DFT-r2SCAN run on intermetallic Y3MgIr8 (R3m, no. 160) finished: closest Ir–Ir contact distance = 2.63 angstrom, shortest Y–Ir distance = 3.03 angstrom, shortest Mg–Ir distance = 3.05 angstrom
DFT-r2SCAN run on RhZn2Al (I4/mmm) finished: shortest Rh–Al distance = 2.57 angstrom, closest Zn–Zn contact distance = 2.57 angstrom
DFT-r2SCAN run on Cs2 O12 Te3 U1 (R-3m, no. 166) finished: shortest Te–O distance = 1.94 angstrom, shortest U–O distance = 2.15 angstrom, shortest Cs–O distance = 3.25 angstrom
r²SCAN+U run on SrHo2CuO5 (strontium holmium copper oxide) (Pnma, no. 62) finished: shortest Cu–O distance = 1.95 angstrom, shortest Ho–O distance = 2.25 angstrom, shortest Sr–O distance = 2.46 angstrom
r²SCAN+rVV10 run on CsScInCl6 (cesium scandium indium chloride) (P312, no. 149) finished: shortest Sc–Cl distance = 2.50 angstrom, shortest In–Cl distance = 2.72 angstrom, shortest Cs–Cl distance = 3.43 angstrom
DFT-r2SCAN run on Be4 F1 H7 (Pmn21, no. 31) finished: shortest Be–H distance = 1.41 angstrom, shortest Be–F distance = 1.57 angstrom
DFT-r2SCAN run on Zr4Co3Si (Pm) finished: shortest Co–Si distance = 2.49 angstrom, shortest Zr–Co distance = 2.61 angstrom
r²SCAN+U run on Al4 Mn13 O28 Sb2 Si2 (C2/m, no. 12) finished: shortest Si–O distance = 1.62 angstrom, shortest Al–O distance = 1.75 angstrom, shortest Sb–O distance = 1.98 angstrom, shortest Mn–O distance = 2.02 angstrom
DFT-r2SCAN run on intermetallic Ca2PtIn6 (P-3m1, no. 164) finished: shortest Pt–In distance = 2.75 angstrom, shortest Ca–In distance = 3.37 angstrom
DFT-r2SCAN run on MnFeSi (manganese iron silicide) (Pnma, no. 62) finished: shortest Fe–Si distance = 2.30 angstrom, shortest Mn–Si distance = 2.48 angstrom
DFT-r2SCAN run on Lu2FeC4 (Ibam) finished: closest C–C contact distance = 1.37 angstrom, shortest Fe–C distance = 1.89 angstrom, shortest Lu–C distance = 2.31 angstrom
DFT-r2SCAN run on B2 Se4 Sr1 (Cc, no. 9) finished: shortest B–Se distance = 1.92 angstrom, shortest Sr–Se distance = 3.19 angstrom
DFT-r2SCAN run on BaAlGe (P63/mmc) finished: shortest Al–Ge distance = 2.51 angstrom, shortest Ba–Al distance = 3.59 angstrom, shortest Ba–Ge distance = 3.59 angstrom
DFT-r2SCAN run on CaCoC (calcium cobalt carbide) (P21/c, no. 14) finished: shortest Co–C distance = 1.82 angstrom, shortest Ca–C distance = 2.75 angstrom
r²SCAN+U+rVV10 run on CsNaMn2Br6 (cesium sodium manganese bromide) (C2/c, no. 15) finished: shortest Mn–Br distance = 2.46 angstrom, shortest Na–Br distance = 2.92 angstrom, shortest Cs–Br distance = 3.56 angstrom
DFT-r2SCAN run on Ge1 Li2 Se3 (Cc, no. 9) finished: shortest Ge–Se distance = 2.30 angstrom, shortest Li–Se distance = 2.48 angstrom
r²SCAN+U run on ZnFeRhO4 (zinc iron rhodium oxide) (Imma, no. 74) finished: shortest Zn–O distance = 1.96 angstrom, shortest Fe–O distance = 2.03 angstrom, shortest Rh–O distance = 2.05 angstrom
r²SCAN+rVV10 run on BaScSb (P4/nmm) finished: shortest Sc–Sb distance = 3.04 angstrom, shortest Ba–Sb distance = 3.54 angstrom
r²SCAN+U+rVV10 run on Rb2CrCl4 (rubidium chromium chloride) (Cmce, no. 64) finished: shortest Cr–Cl distance = 2.39 angstrom, shortest Rb–Cl distance = 3.23 angstrom
DFT-r2SCAN run on Zr6FeGe2 (zirconium iron germanide) (P-62m, no. 189) finished: shortest Zr–Fe distance = 2.62 angstrom, shortest Zr–Ge distance = 2.87 angstrom
r²SCAN+U+rVV10 run on In2CrSnCl6 (indium chromium tin chloride) (P-1, no. 2) finished: shortest Cr–Cl distance = 2.39 angstrom, shortest Sn–Cl distance = 2.79 angstrom, shortest In–Cl distance = 3.08 angstrom
DFT-r2SCAN run on intermetallic Nb3Cr2Mn7 (R-3m, no. 166) finished: closest Mn–Mn contact distance = 2.41 angstrom, shortest Cr–Mn distance = 2.49 angstrom, shortest Nb–Mn distance = 2.87 angstrom, shortest Nb–Cr distance = 2.94 angstrom
DFT-r2SCAN run on Sc4CuAg2Al (R-3m) finished: shortest Sc–Cu distance = 2.78 angstrom, shortest Sc–Ag distance = 2.84 angstrom, shortest Sc–Al distance = 2.97 angstrom
DFT-r2SCAN run on ScZrFeRu (F-43m) finished: shortest Sc–Fe distance = 2.75 angstrom, shortest Sc–Ru distance = 2.75 angstrom, shortest Zr–Fe distance = 2.75 angstrom
r²SCAN+rVV10 run on NaTl5Cl6 (sodium thallium chloride) (C2/m, no. 12) finished: shortest Na–Cl distance = 2.79 angstrom, shortest Tl–Cl distance = 3.07 angstrom
r²SCAN+rVV10 run on Ca5PbBr12 (calcium lead bromide) (C2/m, no. 12) finished: shortest Ca–Br distance = 2.89 angstrom, shortest Pb–Br distance = 3.02 angstrom
r²SCAN+rVV10 run on C12H12MnN10O2S2 (P21/c, no. 14) finished: shortest O–H distance = 0.98 angstrom, shortest C–H distance = 1.08 angstrom, shortest C–N distance = 1.18 angstrom, shortest C–S distance = 1.62 angstrom, shortest Mn–N distance = 2.16 angstrom
DFT-r2SCAN run on intermetallic Nb3WMn8 (P3m1, no. 156) finished: closest Mn–Mn contact distance = 2.41 angstrom, shortest Nb–Mn distance = 2.86 angstrom, shortest Nb–W distance = 2.87 angstrom
DFT-r2SCAN run on intermetallic NbNi14Al (P4/mmm, no. 123) finished: closest Ni–Ni contact distance = 2.45 angstrom, shortest Nb–Ni distance = 2.50 angstrom, shortest Ni–Al distance = 2.50 angstrom
DFT-r2SCAN run on Sr2ZnNbO6 (strontium zinc niobium oxide) (R-3, no. 148) finished: shortest Nb–O distance = 1.97 angstrom, shortest Zn–O distance = 2.03 angstrom, shortest Sr–O distance = 2.58 angstrom
DFT-r2SCAN run on intermetallic Zr6Pd5Cu (P-1, no. 2) finished: shortest Zr–Pd distance = 2.71 angstrom, shortest Zr–Cu distance = 2.78 angstrom
DFT-r2SCAN run on Ba3P6O6N8 (P-3) finished: shortest P–O distance = 1.53 angstrom, shortest P–N distance = 1.60 angstrom, shortest Ba–O distance = 2.74 angstrom